First-principles data

1. Hf2GaN (P63/mmc): r2SCAN+SOC enthalpy of formation -1.2 eV per atom
2. HfZrRu2Sn2 (P-4m2): DFT-HSE06 enthalpy of formation -0.4 eV per atom
3. TiNbPd4 (Pmmm): PET-OMAD-S (machine-learned potential) enthalpy of formation -0.6 eV per atom
4. GaAl3Sb3As (Pmm2): vdW-DF3-opt1 enthalpy of formation -0.2 eV per atom
5. Ge3Si (P-4m2): optB88-vdW enthalpy of formation 0.0 eV per atom
6. Y3Cu (P4/mmm): PET-OMat-S (machine-learned potential) enthalpy of formation -0.1 eV per atom
7. BaPdInZn2 (I4mm): DFT-HSE06 enthalpy of formation -0.4 eV per atom
8. CdZn5S4Te2 (P3m1): PBEsol+SOC (remark: doubtful: it includes the strain energy of another functional's geometry) enthalpy of formation -0.6 eV per atom